Simulation summary

According to hybrid DFT (HSE06), the (001) facet of potassium vanadium bromide K2VBr6 (space group C2/m) (17.8 Å film) has an EA of 5.0 eV. According to DFT-PBEsol, the (100) surface of Sr4SbTe2Cl (space group I4/mmm) (16.3 Å film) has an EA of 2.7 eV. At the hybrid DFT (HSE06) level, the (110) facet of strontium manganese tin oxide Sr2Mn2SnO8 (space group C2/m) (15.5 Å film) shows an EA of 3.0 eV. At the DFT (LDA) level, the (010) surface of ZnGaNO (space group Pmc21) (16.7 Å film) shows an EA of 5.0 eV. According to DFT-PBEsol, the (100) facet of Al3PAs2 (space group C2) (11.9 Å film) has an EA of 4.5 eV. At the DFT (r2SCAN) level, a two-dimensional crystal of silicon phosphide (SiP) (space group R3m) (1 layer) shows an EA of 4.5 eV. At the PBEsol+D3(BJ) level, the (100) facet of rubidium lithium zinc oxide RbLiZnO2 (space group I-4m2) (7.0 Å film) shows an EA of 2.6 eV. At the HISS level, a (11-20) slab of YTlGeBr6 (about 14 Å thick (on the ordered crystal's own axes), with Cl for the outermost Br) shows an EA of 2.7 eV.